Compound & Space group & System & Functional & Remark & Result \\
\hline
WSi2 & I4/mmm & Ag migration by the vacancy mechanism, on Si's site, paired with a vacancy of Si, rich limits set by the pure elements or spontaneous vacancies, ignoring other compounds & PBEsol on r2SCAN geometries & the same calculation in r2SCAN missed its lab check; may not be converged with the cell's size; diffusion in real samples may be far faster & activation energy for diffusion including vacancy formation in the tungsten-rich limit 2.52 eV; activation energy for diffusion including vacancy formation in the silicon-rich limit 3.19 eV \\
cubic NiAl & Pm$\bar{3}$m, #221 & Na diffusing by the vacancy mechanism, substitutional on the Al site, paired with an Al vacancy, chemical potentials limited by the elemental phases or spontaneous vacancy formation, competing compounds neglected & PBEsol on r2SCAN geometries & the same calculation in r2SCAN missed its lab check; an upper bound; diffusion in real samples may be far faster & activation energy for diffusion including vacancy formation in the nickel-rich limit 2.80 eV; activation energy for diffusion including vacancy formation in the aluminum-rich limit 3.91 eV \\
cubic TiC & Fm$\bar{3}$m, #225 & Cu diffusing by the vacancy mechanism, substitutional on the C site, paired with a C vacancy, chemical potentials limited by the elemental phases or spontaneous vacancy formation, competing compounds neglected & PBEsol on r2SCAN geometries & the same calculation in r2SCAN missed its lab check; diffusion in real samples may be far faster & activation energy for diffusion including vacancy formation in the titanium-rich limit 2.55 eV; activation energy for diffusion including vacancy formation in the carbon-rich limit 3.21 eV \\
TaC & Fm-3m & Ni migration by the vacancy mechanism, on C's site, paired with a vacancy of C, rich limits set by the pure elements or spontaneous vacancies, ignoring other compounds & optB86b-vdW on r2SCAN geometries & the same calculation in r2SCAN missed its lab check; diffusion in real samples may be far faster & activation energy for diffusion including vacancy formation in the tantalum-rich limit 2.68 eV; activation energy for diffusion including vacancy formation in the carbon-rich limit 3.28 eV \\